Calculations on an Al–B defect pair (Al$_{B}$–B$_{N}$) in hexagonal BN (at the measured lattice, charge +3, spin 1/2, about Cs symmetry, nucleus: B with 2 N at 1.40 to 1.43 Å, 3.01 Å from the atom with the most spin, mean of 2 alike) with r2SCAN on HSE06 geometries yield a quadrupole coupling eQVzz/h of ¹¹B of -3.57 MHz and a net spin on the atom (in its Voronoi cell) of 0.040 electrons.